La4Ag5Au [Amm2] / HISS / calculated band gap: 0.00 eV
H8P2ClF [F-43m] / LDA / calculated smallest direct gap: 4.644 eV
BeHg2SSe2 [P3m1] / r²SCAN (remark: doubtful) / heat of formation: -0.10 eV per atom
PtNi$_3$Ta$_8$ [P422] / HSE06 / calculated band gap: 0.00 eV
Ni$_2$NpGe$_2$ [I4/mmm] / r²SCAN (remark: not the ground state) / net spin moment: 0.87 μ_B/atom
Co$_8$Fe [I4/mmm] / r²SCAN / length of lattice vector a: 7.466 angstrom / cell parameter along the c axis: 3.524 angstrom / ρ: 8.915 g/cm^3 / average nearest-neighbour interatomic distance: 2.453 angstrom
Hf2CN4 [P-3m1], +1% biaxial strain in the (0001) plane / GLLB-SC / calculated smallest direct gap: 4.294 eV
Ti$_2$FeSi$_2$ [C2/m] / PBEsol+DMFT / maximum dynamically screened moment of a d shell in the paramagnetic state: 0.197 Bohr magnetons / maximum short-time (τ = 0) d-shell moment: 1.671 Bohr magnetons / quasiparticle mass enhancement factor m*/m$_b$: 1.246